{"compound": "A-type Y2O3", "space_group": "P-3m1", "method": "r2SCAN meta-GGA", "cell parameter a [angstrom]": 3.656, "unit-cell parameter c [angstrom]": 5.846, "ρ_calc [g cm⁻³]": 5.542, "average distance from each atom to its closest neighbor [angstrom]": 2.270, "Y–neighbour distance averaged over the 7 closest atoms [angstrom]": 2.373, "observed": "Y2O3 (Ia-3): density = 5.01 g/cm³ (298 K)"}